Simulation summary

Calculations on a surface Pd atom (bonded to 9 Pd, and to F of the adsorbate; level with the adsorbate-free surface's top heavy atom; one of 8 alike) beside reacted ClF3 (split into Cl (on Pd) and 3 × F (on Pd)) on Pd(111) (clean surface) (surface coverage 0.95 nm⁻²) with r²SCAN ΔSCF on r²SCAN+rVV10 geometries (remark: its lab check passed, but had no case like this; other products may be lower) yield a core-level Pd 3d5/2 binding energy (from the Fermi level, calibrated to one measured line) of 334.83 eV, a core-level Pd 3d5/2 binding-energy shift (relative to the substrate's own line) of -0.26 eV, an initial-state part of the Pd 3d5/2 shift (relative to the substrate's own line) of -0.18 eV and a final-state (screening) part of the Pd 3d5/2 shift (relative to the substrate's own line) of -0.08 eV.